Calculated properties

ordered Ga0.125Al0.875N [Cm], Re-on-Al substitution (ReAl), ordered compound, not a random alloy, Wyckoff site 4b, 4 × N at d_avg = 1.89 Å
functional: DFT (r2SCAN)
remark: the spin is unsure
number of unpaired electrons (q = +4): 0.0
number of unpaired electrons (q = +3): 1
number of unpaired electrons (q = +2): 2
number of unpaired electrons (q = +1): 1
number of unpaired electrons (q = 0): 0.0
number of unpaired electrons (q = -1): 5

H-terminated Si(100)-(2×1) with one H per dimer atom, reaction Si-H* + V(NMe2)4 → Si-V(NMe2)3* + HNMe2 (ligand exchange on a hydrogen-ended surface), 1.18 nm² simulation cell
functional: HSE06-D3(BJ)//r2SCAN+rVV10
remark: not checked against measurements
adsorption energy before reaction (negative if bound): -0.80 eV
net reaction energy including product desorption, from separated reactants to separated products: -0.46 eV
reaction energy from separated reactants to adsorbed products, before desorption: -0.34 eV
product desorption energy: -0.12 eV

AlN, Mg-on-Al substitution (MgAl), overall spin moment 1 μB when the defect charge is 0, 0 μB when it is -1
functional: DD-r2SCAN + one-dimensional multiphonon theory with HSE06 coupling
remark: from an extrapolated curve; near or past the s-wave limit, so it only shows fast capture; such values missed their lab check badly, and real capture can be far faster
direct MPE hole capture cross section at 300 K (initial charge -1): 3.9e-13 cm²

amorphous In-Zn oxide (In:Zn = 2:1), O atom (bonded to 2 In and 2 Zn; 3.53 Å from the defect) at an O vacancy holding one H (charge +1; as H on metal; the missing O was bonded to 4 In; nearest metals In at 2.1 Å, In at 2.2 Å, In at 2.4 Å, In at 2.8 Å and Zn at 3.7 Å)
functional: HSE06 on r2SCAN geometries
remark: such values missed their lab check; a learned potential made the glass; the structure isn't a minimum in HSE06
¹⁷O C_Q: -2.21 MHz

H-containing amorphous SiBCN (8 at.% H, simulated as Si28B24N54C8H10), reaction Si-N + HBr → Si-Br + H-N of one molecule with one Si-N bond, at one 1.77 Å bond picked for a low transition state and for a low product, with the attacked Si bonded to 3 N and 1 C, and the leaving N to 1 H, 1 B and 1 Si at angles of 108° and 146° to the bond
functional: rev-vdW-DF2 on r2SCAN+rVV10 geometries
remark: the same calculation in r2SCAN+rVV10 missed its lab check on reaction energies; the glass is a bond-switching model; other bonds change too; this glass's gap and easiest reactions may be those of defects; the molecule splits at another bond first
energy change on reaction, starting from the free gas and the gas-free glass (negative when favoured): -1.19 eV

pristine β-Ga2O3(010), surface O atom (bonded to 2 Ga, and to W of the adsorbate; 0.2 Å below the adsorbate-free surface's top heavy atom) beside reacted WF6 (split into F5W (on Ga and O) and F (on Ga)), θ = 0.73 nm⁻²
functional: r2SCAN+rVV10
remark: the surface is metastable, as it has a lower form; other products may be lower
smallest bonded O–Ga distance: 1.89 Å
length of the longest oxygen–gallium bond: 1.90 Å
substrate–adsorbate bond distance d(O–W): 1.97 Å

gaseous Mo(CO)(PMe3), name: carbonyl(trimethylphosphine)molybdenum
functional: G0W0@ωB97X-D3(BJ)//ωB97X-D3(BJ)
remark: not checked against measurements
electron binding energy of occupied level 19, numbered downward from the highest with degenerate levels taken together: 30.9 eV

a-InGaZnO (In:Ga:Zn = 2:1:3), Zn atom (bonded to 4 O; 3.42 Å from the defect) at an O vacancy (charge 0; the missing O was bonded to 2 In and 2 Zn; nearest metals In at 1.6 Å, Zn at 1.8 Å, In at 2.3 Å, Zn at 2.5 Å and Zn at 3.4 Å)
functional: LAK on r2SCAN geometries
remark: such values missed their lab check; a learned potential made the glass
⁶⁷Zn quadrupolar coupling constant C_Q: 18.9 MHz

a-GaZnO (Ga:Zn = 1:5), O atom (bonded to 1 Ga and 3 Zn; 3.80 Å from the defect) at interstitial H (charge -1; as a hydroxyl; nearest metals Zn at 2.5 Å, Zn at 2.5 Å, Zn at 2.8 Å, Zn at 2.9 Å and Ga at 3.0 Å)
functional: HSE06 on r2SCAN geometries
remark: such values missed their lab check; a learned potential made the glass; metals trap two of the electrons, and in HSE06 such forms are almost never as stable as charge +1; includes a lasting rearrangement of the glass
¹⁷O C_Q: -3.00 MHz

a-InGaZnO (In:Ga:Zn = 5:1:6), O atom (bonded to 2 In and 2 Zn at 1.98 to 2.25 Å), pristine, quenched model 7
functional: LAK on r2SCAN geometries
remark: such values missed their lab check; a learned potential made the glass
¹⁷O C_Q: -1.39 MHz

gaseous Sn(NEtMe)4, name: tetrakis(ethylmethylamido)tin
functional: G0W0@ωB97X-D3(BJ)//ωB97X-D3(BJ)
remark: not checked against measurements
electron binding energy of occupied level 14, numbered downward from the highest with degenerate levels taken together: 14.5 eV
electron binding energy of occupied level 15, numbered downward from the highest with degenerate levels taken together: 15.0 eV
electron binding energy of occupied level 16, numbered downward from the highest with degenerate levels taken together: 15.3 eV
electron binding energy of occupied level 17, numbered downward from the highest with degenerate levels taken together: 15.7 eV
electron binding energy of occupied level 18, numbered downward from the highest with degenerate levels taken together: 16.0 eV
electron binding energy of occupied level 19, numbered downward from the highest with degenerate levels taken together: 16.9 eV

CdTe, Ru-on-Cd substitution (RuCd), total magnetic moment 1 μB for q = +1 and 2 μB for q = 0, metastable configuration at q = 0
functional: hybrid DFT (HSE06)
remark: such values missed their lab check
E(q = +1, Req of q = 0) − E(q = +1, Req of q = +1): 0.28 eV
electron–phonon coupling strength (Huang–Rhys factor) in charge state +1, from the geometry of charge state 0: 32
energy of the effective phonon mode at charge +1, 1D configuration coordinate for the +1/0 transition: 8 meV
E(q = 0, Req of q = +1) − E(q = 0, Req of q = 0): 0.29 eV
electron–phonon coupling strength (Huang–Rhys factor) in charge state 0, from the geometry of charge state +1: 32
energy of the effective phonon mode at charge 0, 1D configuration coordinate for the +1/0 transition: 8 meV

gas-phase ligand exchange InCl3 + Si(CH3)3(N(CH3)2) → In(N(CH3)2)Cl2 + SiCl(CH3)3
functional: ωB97X-D3(BJ)
length of the newly formed In–N bond in the first product: 1.98 Å
first-product Mayer bond order for the newly created In–N bond: 1.10
q_Hirshfeld(In) in product 1: 0.66 e
length of the newly formed Si–Cl bond in the second product: 2.08 Å
Mayer bond order (MBO) of the newly formed Si–Cl bond in the second product: 1.09
Si Hirshfeld charge (product 2): 0.39 e

inward diffusion of S at the Ti(0001) surface, 1.9 S atoms/nm², from its most stable site on the surface to that up to 2.15 Å deep
functional: r2SCAN+rVV10 + harmonic transition-state theory on rescaled rev-vdW-DF2 geometries and vibrations
remark: not checked against measurements; magnetic, but relaxed without spin; a whole plane shifted sideways, so it may depend on the slab's size; rough, as the saddle is mainly a motion of other atoms
log10 of the rate coefficient in 1/s at 200 °C: -5.0
log10 of the rate coefficient in 1/s at 300 °C: -2.0
log10 of the rate coefficient in 1/s at 400 °C: 0.2

bare Cu(110), surface Cu atom (bonded to H and 7 Cu, and to Si of the adsorbate; 0.1 Å above the adsorbate-free surface's top heavy atom; one of 3 alike) beside the adsorbed product of the step SiH4 → SiH3* + H*, coverage 0.93 per nm²
functional: r2SCAN+rVV10
remark: the product may have lower forms
interatomic distance between bonded Cu and H atoms: 1.67 Å
min. Cu-Cu bond distance: 2.46 Å
longest Cu-Cu bond distance: 2.56 Å
substrate–adsorbate bond distance d(Cu–Si): 2.36 Å

gaseous BMe(OEt), name: ethoxo(methyl)boron
functional: G0W0@ωB97X-D3(BJ)//ωB97X-D3(BJ)
remark: not checked against measurements
electron binding energy of occupied level 7, numbered downward from the highest with degenerate levels taken together: 13.9 eV
electron binding energy of occupied level 8, numbered downward from the highest with degenerate levels taken together: 14.1 eV
electron binding energy of occupied level 9, numbered downward from the highest with degenerate levels taken together: 14.2 eV
electron binding energy of occupied level 10, numbered downward from the highest with degenerate levels taken together: 14.3 eV
electron binding energy of occupied level 11, numbered downward from the highest with degenerate levels taken together: 14.6 eV
electron binding energy of occupied level 12, numbered downward from the highest with degenerate levels taken together: 15.2 eV

isolated Mn adatom on single-layer MoTe2
functional: r2SCAN+rVV10
remark: this method missed its lab check on metal adatoms
ΔE_ads from the free atom (negative = exothermic): -0.873 eV

anatase TiO2 (101) (bulk I41/amd, free-standing slab, 6 cation layers), Mg-doped on Ti sites in a 2×1 cell, 1 Mg and 1 O vacancy per 39 Å² cell, bare, dopants in the outermost cation layer
functional: r2SCAN on r2SCAN+rVV10 geometries
remark: not checked against measurements
solution energy (taking up rock-salt MgO and giving off rutile TiO2): 0.729 eV per Mg
doping-induced change in the vacuum level difference (dopant-side surface minus opposite surface): -0.52 eV

hydroxylated monoclinic HfO2(-111), with 2.3 terminal OH and 2.3 bridging OH per nm², N atom (in C9H16HfN2; bonded to 2 C and Hf, and to Hf of the surface; N-C 1.48 Å, N-Hf 2.23 Å, N-surface Hf 2.44 Å) of the adsorbed product of the step O-Hf(C5H5)(NMe2)2* + O → O-Hf(C5H5)(NMe2)(NMeCH2)* + OH (earlier: HfCp(NMe2)3 binds at O-H and loses NMe2 as HNMe2), coverage 0.76 per nm²
functional: HSE06 ΔSCF on r2SCAN+rVV10 geometries
remark: its lab check passed, but had no case like this; the product may have lower forms
N 1s BE (vs. E_vac of the adsorbate-free surface, one-point calibration to experiment): 403.22 eV

melt-quenched amorphous InGaZnO4 (quench rate 3 K/ps), O atom (bonded to 1 In and 2 Ga; 2.89 Å from the defect) at an O vacancy holding one H (charge -1; as H on metal; the missing O was bonded to 1 In, 1 Ga and 1 Zn; nearest metals Zn at 1.7 Å, In at 2.0 Å, Ga at 2.6 Å, Ga at 3.4 Å and Ga at 3.6 Å)
functional: DFT (r2SCAN)
remark: such values missed their lab check; a learned potential made the glass; metals trap two of the electrons, and in HSE06 such forms are almost never as stable as charge +1
¹⁷O C_Q: 5.93 MHz
quadrupole asymmetry parameter η: 0.69

a-InGaO (In:Ga = 2:1), O atom (bonded to 4 In; 1.94 Å from the defect) at an O vacancy (charge +2; the missing O was bonded to 2 In and 1 Ga; nearest metals In at 2.0 Å, In at 2.1 Å, Ga at 2.4 Å, In at 2.9 Å and Ga at 3.4 Å)
functional: LAK on r2SCAN geometries
remark: such values missed their lab check; a learned potential made the glass; includes a lasting rearrangement of the glass
¹⁷O C_Q: -2.18 MHz

clean (10-10)-oriented InN surface, reaction Si2H6(g) → SiH3* + SiH3* (dissociative adsorption; SiH3 goes to the N atom and SiH3 to the In atom) at two bonded surface atoms (bare In and bare N), 1.61 nm² simulation cell
functional: r2SCAN+rVV10
difference in zero-point energy between the product and the separated reactants (product minus reactants): 0.05 eV

reaction Mo(N(CH3)2)4* → Mo(N(CH3)2)3* + N(CH3)2* on Mo(110) precovered with 14.3 Al per nm², periodic surface cell of 1.75 square nanometres
functional: rev-vdW-DF2
remark: this method missed its lab check on clean surfaces' barriers; the path may rise further; only an estimate, as no saddle converged
forward activation barrier from the adsorbed reactant: 0.56 eV
TS energy vs. gas-phase reactant: -0.46 eV

FE Hf0.5Zr0.5O2(001) (Pca2_1) between (001)-oriented nickel plates with no voltage across them, tFE = 10 cation layers, ordered alloy, Ni (FCC) strained to match the FE, single domain, abrupt metal/FE interfaces, P = 0 for cubic fluorite
functional: r2SCAN+rVV10
remark: not checked against measurements
out-of-plane polarization at the film center normalized to the bulk value: 106 %